Calculated properties

Within DFT (PBEsol), interstitial N at the Σ9 (114)[1-10] symmetric tilt grain boundary in bcc Mo (one N atom per 0.21 nm² of boundary, pulled along its normal at 0 K with the lateral lattice held, 36-site bicrystal 4.5 Å across at its narrowest with boundaries 14 Å apart, strain counted from the clean bicrystal's length, tension positive) is found to have a tensile stress at 0% strain of -3.8 GPa, a tensile stress at 3% strain of 8.6 GPa, a tensile stress at 6% strain of 18.3 GPa, a tensile stress at 9% strain of 25.6 GPa, a tensile stress at 10.5% strain of 28.5 GPa and a tensile stress at 11.25% strain of 29.7 GPa.
the interstitially B-doped Σ9 (114)[1$\bar{1}$0] symmetric tilt GB of bcc W (B at one atom per 0.21 nm² of GB, loading along the GB normal at 0 K, no Poisson relaxation, 34-site bicrystal cell, narrowest dimension 4.5 Å, GB separation 13 Å, strain from clean bicrystal length L$_{0}$, σ > 0 in tension) was studied in DFT (r2SCAN), where its tensile stress at 0% strain equals -4.8 GPa, its tensile stress at 3% strain equals 9.5 GPa, its tensile stress at 6% strain equals 21.3 GPa, its tensile stress at 9% strain equals 30.5 GPa, its tensile stress at 12% strain equals 37.1 GPa and its tensile stress at 15% strain equals 41.8 GPa.
the Σ = 5 (210) symmetric tilt boundary about [001] in fcc copper decorated with substitutional lead (Pb at one atom per 0.14 nm² of GB, loading along the GB normal at 0 K, no Poisson relaxation, 30-site bicrystal cell, narrowest dimension 3.6 Å, GB separation 12 Å, strain from clean bicrystal length L$_{0}$, σ > 0 in tension) was studied in DFT (r2SCAN) (remark: not fully relaxed), where its tensile stress at 21% strain equals 5.8 GPa.